First-principles data

At the ωB97M-V//ωB97X-D3(BJ) level, gaseous IrO2H2 (name: dihydridodioxoiridium) (remark: not checked against measurements; a ground state's spin is unsure) shows an electron affinity E(optimized neutral) − E(optimized anion) of 1.91 eV and a first VDE of the corresponding monoanion of 2.64 eV.
According to ωB97M-V//ωB97X-D3(BJ), gaseous Ti(C5Me5)(OMe) (name: methoxo(pentamethylcyclopentadienyl)titanium) (remark: not checked against measurements; a ground state's spin is unsure; more diffuse functions might bind the anion more) has an electron affinity E(optimized neutral) − E(optimized anion) of 0.13 eV and a first VDE of the corresponding monoanion of 0.11 eV.
According to r2SCAN-D4//ωB97X-D3(BJ), gaseous AlH(OMe)2 (name: hydridodimethoxoaluminium) (remark: not checked against measurements; the ion is at best metastable) has an electron affinity E(optimized neutral) − E(optimized anion) of 0.20 eV and a first VDE of the corresponding monoanion of 1.13 eV.
At the ωB97M-V//ωB97X-D3(BJ) level, gaseous Co(allyl) (name: (allyl)cobalt) (remark: not checked against measurements; a ground state's spin is unsure) shows an electron affinity E(optimized neutral) − E(optimized anion) of 0.64 eV and a first VDE of the corresponding monoanion of 0.71 eV.